DFT results

With r²SCAN+rVV10, we obtain for Sr-doped polar orthorhombic Hf₀.₅Zr₀.₅O₂ (Pca2₁) with Sr on 6.25% of cation sites and charge-compensating vacancies on 3.12% of O sites ((001) thin film under 0% epitaxial strain, equal biaxial, one Hf₁₅Zr₁₅Sr₂O₆₂ SQS supercell, single-domain, Cartesian 1 along the longest lattice vector of the polar cell, 3 along +P with fluorite as the zero of polarization) (remark: not checked against measurements) a clamped-film piezoelectric coefficient d33,f along the film normal of -4.25 pm/V.

With hybrid DFT (HSE06), we obtain for Hf substituting for Al in alpha-Al₂O₃ (R3̄c, #167) (most stable configuration of each charge state) (remark: not checked against measurements) a relaxation volume at charge -1, Fermi level at the top of the valence band of 17.0 Å³, a relaxation volume for q = -1, EF at the CBM of 8.8 Å³, a dΔE_f/dε for (001) in-plane biaxial strain (positive in tension), q = -1, εF = 0 at the VBM of -613 meV/% and a formation energy change per unit tensile strain under [100] uniaxial stress, q = -1, EF at the valence band maximum of -215 meV/%.

Calculations on TaIrSi (Pnma, #62) (r²SCAN geometry, b < a < c setting) with DFT (PBEsol) yield an average Fermi velocity of 3.43 ×10⁵ m/s.

Calculations on a lattice vacancy in fcc Ni with RPBE (remark: this method missed its lab check) yield a V_rel of -3.8 Å³, a dE_f/dε for biaxial strain in the (111) plane, tension positive of 61 meV/% and a slope of defect formation energy vs. axial tensile strain, uniaxial stress in the [100] direction of 12 meV/%.

Calculations on adsorbed CHF₃ on Si(111):H with every surface Si site bearing one H (molecular adsorption, coverage 0.87 nm⁻²) with r²SCAN+rVV10 (remark: not checked against measurements) yield an adsorption energy, negative when adsorption is favourable of -0.14 eV.

Calculations on the gas-phase dissociation BF3(OMe2)⁺ (in loosely held pieces) → BF2(OMe2) + F⁺ with ωB97M-V//ωB97X-D3(BJ) (remark: not checked against measurements) yield a ΔE of dissociation at 0 K of 14.74 eV.

With DD-PBE0, we obtain for H_i in a-In-Ga-Zn-O (In:Ga:Zn = 10:1:1) (177-atom cell, configuration 7) (remark: a learned potential made the glass; not checked against measurements) a depth of the (+1/-1) level below the conduction band edge with each charge state at its most stable site and only the hydride counted at -1 of -0.72 eV and a (+1/-1) charge transition level below the conduction band minimum, between the most stable site of each charge state of -0.40 eV.

Calculations on the gas-phase dissociative electron attachment e⁻ + TiCpH2 → TiCpH + H⁻ with CCSD(T)//ωB97X-D3(BJ) (remark: not checked against measurements) yield a thermodynamic threshold energy at 0 K of 1.81 eV.

With r²SCAN+rVV10, we obtain for wurtzite AlN co-doped with Sr (4.17% of cation sites) and Si (4.17% of cation sites) (fully relaxed, single Al₄₄Sr₂Si₂N₄₈ SQS) a piezoelectrically stiffened longitudinal sound velocity along the c axis of 10.67 km/s.

Calculations on wurtzite GaN with Mg on 8.33% of the cation sites and Nb on 4.17% of the cation sites (stress-free, one quasi-random Ga42Mg4Nb2N48 cell) with hybrid DFT (HSE06) (remark: not checked against measurements) yield an a of 3.211 angstrom and a c-axis length of 5.194 angstrom.

With TASK on r²SCAN geometries, we obtain for the monoclinic β polymorph of Ga₂O₃ (C2/m) with Ga-site Mo doping (site fraction 8.33%, dopant density 3.2×10²¹/cm³) (r2SCAN cell dimensions of the dopant-free crystal, periodic neutral dopants on 6-coordinate sites with O ligands, spin-orbit effects excluded) (remark: not checked against measurements) a calculated mean energy of the majority-spin Mo d level in the gap (above the valence band edge) of 2.80 eV, a calculated bottom of the majority-spin Mo d level in the gap (above the valence band edge) of 2.42 eV, a calculated top of the majority-spin Mo d level in the gap (above the valence band edge) of 3.01 eV, a filling of the majority-spin Mo d level in the gap of 100 % and a share on Mo of the majority-spin Mo d level in the gap of 80 %.

With PBE0-D3(BJ)/SMD//B3LYP-D4, we obtain for the oxidative reaction of CH3C(O)OOH with the Si–Si linkage of the silicon model cluster SiH₂(OH)–Si(SiH₃)₃ in aqueous medium (3 more waters included explicitly, 1 mol dm⁻³ etchant, oxidation proceeds stepwise) (remark: this method missed its lab check; the change with temperature is unreliable) a log10 k (Eyring, per bond, k in s⁻¹, 80 °C, 1 M etchant) of 1.1.

Calculations on the reaction [C2H2N3]* + MoO2Cl2 → Cl* + [C2H2N3]MoO2Cl at a full inhibitor layer of 1,2,4-triazole (bound by triazole + NH2* → C2H2N3* + NH3; 3.4 per nm²) on amorphous Si3N4 with 4.3 NH2 and 4.3 NH per nm² (1.16 nm² cell) with r²SCAN+rVV10 (remark: not checked against measurements; an unconfirmed saddle; its edge-sharing tetrahedra may be unusually reactive; one patch of a glass that a learned potential made; the slab has a lower form) yield an ETS − E(separated reactants) of 0.57 eV and a surface reaction barrier starting from the adsorbed state of 1.84 eV.

With HSE06 ΔSCF on r²SCAN+rVV10 geometries, we obtain for a Si atom (in C3H7Cl2Si; bonded to C and 2 Cl, and to O of the surface) of the adsorbed product of the step O-H* + Si(nPr)Cl3 → O-Si(nPr)Cl2* + HCl on α-cristobalite SiO2(101) with 4.9 single silanols per nm² (coverage 0.61 per nm²) (remark: its lab check passed, but had no case like this; the product may have lower forms) a Si 2p3/2 binding energy (referenced to the vacuum level of the adsorbate-free surface, calibrated to one measured line) of 108.57 eV and a Si 2p3/2 chemical shift referenced to the substrate's own Si 2p3/2 line of -0.12 eV.

With r²SCAN+rVV10, we obtain for the reaction Ge-O + H2 → Ge-H + H-O of one molecule with one Ge-O bond in GeO₂ with an amorphous structure (single typical site: bond length 1.74 Å, Ge under attack with 4 O neighbors, departing O with 2 Ge neighbors and a bond angle of 126°) (remark: this method missed its lab check on reaction energies; a learned potential made the glass; reducing the cations instead may be far more favourable) a ΔGr (T = 25 °C, pi = 1 bar for every gas) of 0.83 eV, a ΔGr (T = 400 °C, pi = 1 bar for every gas) of 1.30 eV and a ΔGr (T = 900 °C, pi = 1 bar for every gas) of 1.94 eV.

Calculations on Cl segregated at the Σ3 (112)[11̄0] symmetric tilt grain boundary in fcc Rh (solute coverage of one atom per 0.71 nm²) with DFT (PBEsol) (remark: the same calculation in r2SCAN missed its lab check) yield a ΔE_seg for the most stable segregation site, bulk Rh substitutional reference (negative = attractive) of -1.12 eV.

Calculations on the aqueous conversion of [Ti(C3H6NO2)(OH)3(H2O)] (distorted octahedral, singlet, ligand bound by 1 amine N and 1 carboxyl O) to [Ti(C3H7NO2)(OH)4] (trigonal bipyramidal, singlet, ligand bound by 1 carboxyl O, protonated at amine N) (balanced by liquid water; ligand, in any protonation state: β-alaninate) with LC-ωPBE-D3(BJ)/SMD//B3LYP-D4 with no outer waters (remark: not checked against measurements) yield a standard-state Gibbs free energy change (25 °C) of -3.1 kJ/mol.

With DFT (r2SCAN), we obtain for amorphous InGaZnO4 of low density (5.53 g/cm³) (remark: a learned potential made the glass) a percentage of In atoms with coordination number 4 of 4 %, a percentage of In atoms with coordination number 5 of 52 % and a percentage of In atoms with coordination number 6 of 44 %.

With r²SCAN+rVV10, we obtain for O2 on S's site in free-standing monolayer 1T-HfS2 (remark: such values missed their lab check) a (2-/0) defect level above the top of the valence band of 1.14 eV, a (2-/0) defect level below the bottom of the conduction band of 0.48 eV and a vacuum-referenced (0/-2) charge transition level of -5.57 eV.

With r²SCAN+rVV10//rev-vdW-DF2, we obtain for Al(dmap)(CH3) adsorbed on Al-terminated θ-CuAl2(001) precovered with 10.9 O per nm² (1.83 nm² cell, dmap: 1-dimethylamino-2-propoxide) (remark: the same calculation in rev-vdW-DF2 missed its lab check on clean surfaces; the surface itself rearranges; the layer rearranges into a lower form than its reference) a formation energy relative to Al(s), CH₄(g), H₂O(g), NH₃(g) and H₂(g) of 1.38 eV.

With DFT (r2SCAN), we obtain for the complex formed by H in an interstitial position and H in an interstitial position in 4H-SiC (total magnetic moment 1 μB for q = -1 and 0 μB for q = -2) (remark: one charge is never the lowest (negative U); the pair isn't bound at some charges; such values missed their lab check) an E_rel (q = -1, from the q = -2 geometry) of 0.45 eV, a HR factor, q = -1, starting at the q = -2 geometry of 6.8, an effective phonon frequency ħΩ for charge state -1 in the -1/-2 configuration coordinate diagram of 59 meV, an E_rel (q = -2, from the q = -1 geometry) of 0.66 eV, a HR factor, q = -2, starting at the q = -1 geometry of 8.8 and an effective phonon frequency ħΩ for charge state -2 in the -1/-2 configuration coordinate diagram of 71 meV.

With HSE06 + Boltzmann transport with a constant mean free path, we obtain for Nb6Zn7 (R-3m) (r2SCAN structure) (remark: not checked against measurements) a transverse orbital magnetoresistance Δρ/ρ at Bλ = 100 T nm (averaged over three axes) of 4.5 %, a transverse orbital magnetoresistance Δρ/ρ at Bλ = 1000 T nm (averaged over three axes) of 120 %, an orbital Δρ∥/ρ0 averaged over three axes at Bℓ = 100 T·nm of 2.0 % and an orbital Δρ∥/ρ0 averaged over three axes at Bℓ = 1000 T·nm of 30 %.

Calculations on SiI₃N(CH₃)₂* dissociation to N(CH₃)₂* + SiI₃* on Mo₃Si(110)-Si with harmonic transition-state theory on rev-vdW-DF2 (remark: this method missed its lab check on barriers; an adsorbate has partly split) yield a base-10 logarithm of the forward reaction rate constant in s⁻¹ at 200 °C of 9.8, a base-10 logarithm of the forward reaction rate constant in s⁻¹ at 300 °C of 10.4 and a base-10 logarithm of the forward reaction rate constant in s⁻¹ at 400 °C of 10.8.

With ωB97M-V//ωB97X-D3(BJ), we obtain for gaseous GaBr3(C2H4) (name: tribromo(ethylene)gallium) (remark: not checked against measurements; an electronic state is unsure) an EA (vertical) of 0.24 eV.

Calculations on W-doped m-Hf₀.₅Zr₀.₅O₂ (space group P21/c), 6.25% W and 3.12% charge-compensating vacancies on the cation sites (fully relaxed, single Zr₁₅Hf₁₄W₂O₆₄ SQS) with HSE06 on r²SCAN+rVV10 geometries (remark: not checked against measurements) yield a total energy relative to the ferroelectric orthorhombic phase (Pca21) of -57.9 meV per formula unit.

With r²SCAN with a full core hole, we obtain for an O atom (neighbours Zn at 1.99 Å (which has 4 O), In at 2.06 Å (4 O), In at 2.18 Å (5 O), In at 2.44 Å (5 O); 2.7 Å from the defect) at an O vacancy (charge 0; the missing O was bonded to 2 In and 1 Zn; nearest metals Zn at 1.6 Å, In at 1.9 Å, In at 2.3 Å, Zn at 2.7 Å and Zn at 3.1 Å) in indium zinc oxide (amorphous, 1 In per 3 Zn) (spectrum broadened by 1 eV, photon energies calibrated using the experimental ZnO peak) (remark: such values missed their lab check; a learned potential made the glass; it may ionize in a larger cell) an O K-edge absorption onset at a cross section of 0.25 Mb of 531.24 eV, an O K-edge XAS centroid (528–548 eV) of 538.15 eV and a position of the only O K-edge absorption peak of 536.5 eV.

Calculations on substitutional W on the Sc site at the Σ5 (310)[001] symmetric tilt grain boundary in L1₂-ordered Al₃Sc (solute coverage of one atom per 1.06 nm²) with RPBE (remark: not checked against measurements) yield a change in ideal work of separation per segregant atom, Rice-Wang thermodynamic model, segregant at its most favourable site on either fracture surface (negative if embrittling) of 0.09 eV.

With transition-state theory with Eckart tunneling on r²SCAN-D4//ωB97X-D3(BJ), we obtain for the gas-phase ligand exchange Rh(cod)Cp + Al(CH3)3 → Rh(CH3)(cod) + Al(CH3)2Cp (cod: 1,5-cyclooctadiene) (remark: not checked against measurements) a common logarithm of the high-pressure limiting rate coefficient in cm³ molecule⁻¹ s⁻¹ at 100 °C of -28.8, a common logarithm of the high-pressure limiting rate coefficient in cm³ molecule⁻¹ s⁻¹ at 200 °C of -24.4, a common logarithm of the high-pressure limiting rate coefficient in cm³ molecule⁻¹ s⁻¹ at 300 °C of -21.9 and a common logarithm of the high-pressure limiting rate coefficient in cm³ molecule⁻¹ s⁻¹ at 400 °C of -20.7.

Calculations on the reaction Ru(dmbd)* → Ru* + dmbd* on Ru(10-11) (dmbd: 2,3-dimethylbutadiene) with harmonic transition-state theory on RPBE//rev-vdW-DF2 (remark: an earlier saddle may be higher) yield a base-10 logarithm of the forward reaction rate constant in s⁻¹ at 200 °C of 6.0, a base-10 logarithm of the forward reaction rate constant in s⁻¹ at 300 °C of 7.1, a base-10 logarithm of the forward reaction rate constant in s⁻¹ at 400 °C of 7.8 and a common logarithm of the rate constant of the back reaction in s⁻¹ per site, at 300 °C and unit coverages of 6.2.

With CCSD(T)//ωB97X-D3(BJ), we obtain for the dipolar dissociation (DD) channel e⁻ + CHBrI → I⁻ + [CHBr]⁺ + e⁻ (gas phase) (remark: not checked against measurements) a thermodynamic threshold energy at 0 K of 8.36 eV.

With transition-state theory on optB88-vdW//r²SCAN+rVV10, we obtain for the reaction OH* + imidazole → N2C3H3* + H2O on amorphous HfO₂ with 6.7 OH per 100 Å² of surface (A = 1.19 nm², P = 10 Pa) (remark: r2SCAN+rVV10 missed its lab check on sticking probabilities; one patch of a glass that a learned potential made; with estimated vibrations) a decadic logarithm of the rate coefficient in s⁻¹ for reaction out of the adsorbed state at 250 °C of 6.5.

Calculations on the reaction SiF₂BrI(g) + e⁻ → SiF₂I⁺(g) + Br(g) + 2e⁻ with B2GP-PLYP-D3(BJ)//ωB97X-D3(BJ) (remark: not checked against measurements) yield a thermodynamic threshold energy at 0 K of 12.04 eV.